Calculated properties

Q: What does HSE03 give for a neutral Bi vacancy in Bi2O2Se (I4/mmm) (25-atom cell) (remark: doubtful: the moment doesn't fit the electron count, so bands are partly filled on this k-mesh)?
A: The calculated max. energy gap near E_F is 1.478 eV, the calculated E_LUMO − E_HOMO is 0.000 eV, the cell spin magnetic moment is 1.498 Bohr magnetons and the highest spin magnetic moment among all atomic sites is 0.212 Bohr magnetons.

Q: What does PBEsol give for a (110)-oriented surface of zinc-blende Sn₀.₅Ge₀.₅ (4.3 Å layer with hydrogen surface passivation)?
A: The electron affinity (EA) is 3.38 eV.

Task: estimate the LDA result for B substituting for Si (site 3 of 3) in Sn2Si5Ge7 (Cm) (1 in 10).
Answer: calculated E_LUMO − E_HOMO 0.000 eV

Q: What does revPBE give for ordered Cs₂Te₂.₅Se₀.₅ (Cm)?
A: The conduction-band effective mass is 0.44 mₑ.